First-principles data

We ran DFT-r2SCAN on the point defect Cl_F (2-fold site) in monoclinic PdAgF₄ in C2/c, monoclinic (1 of 16 replaced) and found that its lattice parameter a is 7.229 Å, its lattice constant b is 10.83 Å, its unit cell dimension c is 5.878 Å, its average of the 2 shortest interatomic distances from the doping site is 2.324 Å and its change in average atomic volume is 4.112 %.
We ran DFT-PBEsol on Mn substituting for W (site 3 of 3) in W7Mo in P-4m2 (7.14% Mn) and found that its lattice parameter a is 5.002 Å, its unit cell dimension c is 4.978 Å, its average of the 12 shortest interatomic distances from the doping site is 2.760 Å and its change in average atomic volume is -2.077 %.
We ran DFT-r2SCAN on the point defect As_Bi (site 3 of 3) in triclinic BiTeO₄ in P1, triclinic (1 of 8 replaced) and found that its lattice parameter a is 5.648 Å, its lattice constant b is 7.035 Å, its unit cell dimension c is 9.897 Å, its average of the 5 shortest interatomic distances from the doping site is 2.148 Å and its change in average atomic volume is -0.056 %.
When Ir substituting for V in YVO4 in I41/amd (25% Ir) is calculated with DFT-HSE06, the lattice parameter a is 7.142 Å, the unit cell dimension c is 6.359 Å, the average of the 4 shortest interatomic distances from the doping site is 1.828 Å and the change in average atomic volume is 2.078 %.
We ran DFT-r2SCAN on monoclinic SrAu₆Ga₂ in C2/m, monoclinic and found that its lattice parameter a is 9.977 Å, its lattice constant b is 6.983 Å and its unit cell dimension c is 5.376 Å.
We ran DFT-HSE06 on an isolated sheet of AcPtI and found that its lattice parameter a is 4.573 Å.
When rhombohedral CaZrNi₂Sb₂ in R3m, rhombohedral is calculated with DFT-r2SCAN, the lattice parameter a is 4.379 Å, the unit cell dimension c is 22.06 Å, the density ρ is 6.694 g cm⁻³, the average nearest-neighbor distance is 2.602 Å and the shortest nearest-neighbor distance is 2.461 Å.
We ran DFT-r2SCAN on Na substituting for Ta in L12 TaCo3 in Pm-3m (1 in 8) and found that its lattice parameter a is 3.602 Å, its average of the 12 shortest interatomic distances from the doping site is 2.575 Å and its change in average atomic volume is 0.114 %.
We ran DFT-r2SCAN on La6Sn2Te3S in P-1 and found that its lattice parameter a is 4.561 Å, its lattice constant b is 9.146 Å and its unit cell dimension c is 10.23 Å.
We ran DFT-r2SCAN on the point defect I_Po in rhombohedral Rb₃PoH in R-3m, rhombohedral (1 of 7 replaced) (remark: doubtful: the k-mesh, or the interpolation on it, may be too coarse) and found that its lattice parameter a is 8.079 Å, its unit cell dimension c is 9.893 Å, its average of the 12 shortest interatomic distances from the doping site is 4.152 Å and its change in average atomic volume is 1.355 %.
When the point defect Ba_Sr (14-fold site) in rhombohedral Sr₃Ag₂ in R-3, rhombohedral (11.1% Ba substitution) is calculated with DFT-r2SCAN, the lattice parameter a is 10.01 Å, the unit cell dimension c is 18.72 Å, the average of the 14 shortest interatomic distances from the doping site is 3.754 Å and the change in average atomic volume is 0.918 %.
We ran DFT-r2SCAN on the point defect I_Se (site 2 of 3) in hexagonal Y₃CuSiSe₇ in P6₃, hexagonal (1 of 14 replaced) and found that its lattice parameter a is 10.43 Å, its unit cell dimension c is 6.029 Å, its average nearest-neighbor distance at the doped site is 2.563 Å and its change in average atomic volume is 2.101 %.
When the point defect Ta_Ga in chromium gallium carbide MAX phase (1 of 8 replaced) is calculated with DFT-PBEsol, the lattice parameter a is 2.824 Å, the unit cell dimension c is 12.54 Å, the average of the 12 shortest interatomic distances from the doping site is 2.749 Å and the change in average atomic volume is 0.790 %.
We ran DFT-r2SCAN on rhombohedral Au₂CuSn in R3m, rhombohedral and found that its lattice parameter a is 4.311 Å and its unit cell dimension c is 14.11 Å.
When IrNi2InB in P2/m is calculated with DFT-PBEsol, the lattice parameter a is 3.929 Å, the lattice constant b is 3.930 Å and the unit cell dimension c is 4.044 Å.
When orthorhombic Cu₂CdGeS₂Te₂ in Fmm2, orthorhombic is calculated with DFT-r2SCAN, the lattice parameter a is 8.244 Å, the lattice constant b is 8.289 Å and the unit cell dimension c is 11.22 Å.
We ran DFT-r2SCAN on rhombohedral NaSc₂BiO₆ in R3, rhombohedral and found that its lattice parameter a is 5.481 Å and its unit cell dimension c is 14.69 Å.
We ran DFT-PBEsol on a (11-20) film of PdAuCuSn2 (about 9 Å thick (on the ordered crystal's own axes)) and found that its lattice parameter a is 5.525 Å, its lattice constant b is 7.616 Å, its average nearest-neighbor distance is 2.656 Å and its vertical distance between the top and bottom atoms is 7.128 Å.
When the point defect Al_Ga (12-fold site) in tetragonal UPtGa₅ in P4/mmm, tetragonal (20% Al substitution) is calculated with DFT-PBEsol (remark: not the ground state), the lattice parameter a is 4.307 Å, the unit cell dimension c is 6.678 Å, the average of the 12 shortest interatomic distances from the doping site is 2.946 Å and the change in average atomic volume is -0.140 %.
We ran DFT-r2SCAN on the point defect Ta_Zn in zinc telluride (1 of 16 replaced) and found that its lattice parameter a is 6.148 Å, its average of the 4 shortest interatomic distances from the doping site is 2.733 Å and its change in average atomic volume is 1.705 %.
We ran DFT-r2SCAN on CsCl-type iron monoaluminide and found that its lattice parameter a is 2.850 Å. Experimentally, FeAl (Pm-3m) has a = 2.908 Å (CsCl type, powder diffraction).
When rhombohedral ordered ZnS₀.₇₅Se₀.₂₅ in R3m, rhombohedral is calculated with DFT-r2SCAN, the lattice parameter a is 3.860 Å and the unit cell dimension c is 37.83 Å.
When Mg substituting for Ca in CaF2 in Pnma (1 in 8) is calculated with DFT-HSE06, the lattice parameter a is 5.990 Å, the lattice constant b is 3.639 Å, the unit cell dimension c is 6.831 Å, the average of the 7 shortest interatomic distances from the doping site is 2.251 Å and the change in average atomic volume is -1.347 %.
We ran DFT-r2SCAN on the point defect Y_Sr in hexagonal SrRhAs in P6₃/mmc, hexagonal (1 of 8 replaced) and found that its lattice parameter a is 4.182 Å, its unit cell dimension c is 8.969 Å, its average of the 12 shortest interatomic distances from the doping site is 3.225 Å and its change in average atomic volume is -2.028 %.
When the point defect Ni_Fe in tetragonal FeRh₆Pt in P4/mmm, tetragonal (1 of 4 replaced) is calculated with DFT-PBEsol, the lattice parameter a is 5.342 Å, the unit cell dimension c is 3.769 Å, the average of the 12 shortest interatomic distances from the doping site is 2.657 Å and the change in average atomic volume is -0.212 %.
We ran DFT-r2SCAN on monoclinic calcium wolframate in C2/c, monoclinic and found that its lattice parameter a is 7.413 Å, its lattice constant b is 11.34 Å and its unit cell dimension c is 5.243 Å.
When Ti substituting for Ta in KLa2TaO6 in R3 (1 in 4) is calculated with DFT-HSE06, the lattice parameter a is 6.070 Å, the unit cell dimension c is 14.43 Å, the average of the 6 shortest interatomic distances from the doping site is 1.982 Å and the change in average atomic volume is -0.553 %.
When the point defect Ag_Ni (site 1 of 4) in hexagonal FeNi₇ in P-6m2, hexagonal (14.3% Ag substitution) is calculated with DFT-PBEsol, the lattice parameter a is 2.532 Å, the unit cell dimension c is 16.40 Å, the average of the 12 shortest interatomic distances from the doping site is 2.640 Å and the change in average atomic volume is 8.614 %.
When monoclinic Sb₂Se₂S in C2/m, monoclinic is calculated with r²SCAN+D3(BJ), the lattice parameter a is 6.889 Å, the lattice constant b is 3.975 Å, the unit cell dimension c is 9.774 Å, the density ρ is 5.535 g cm⁻³, the average nearest-neighbor distance is 2.799 Å and the average bond length from S to its 6 closest atoms is 2.888 Å.
We ran DFT-r2SCAN on the point defect Re_Mn in monoclinic MnFe₂Ni₅ in C2/m, monoclinic (1 of 4 replaced) and found that its lattice parameter a is 7.890 Å, its lattice constant b is 3.581 Å, its unit cell dimension c is 7.221 Å, its average of the 12 shortest interatomic distances from the doping site is 2.544 Å and its change in average atomic volume is 0.118 %.
When trigonal W₄SSe₆Te in P3m1, trigonal is calculated with r²SCAN+D3(BJ), the lattice parameter a is 3.309 Å and the unit cell dimension c is 26.27 Å.
We ran DFT-r2SCAN on Na substituting for Pt in Pt2Al3 in P-3m1 (1 in 18) and found that its lattice parameter a is 4.243 Å, its unit cell dimension c is 5.189 Å, its average of the 11 shortest interatomic distances from the doping site is 2.849 Å and its change in average atomic volume is 1.514 %.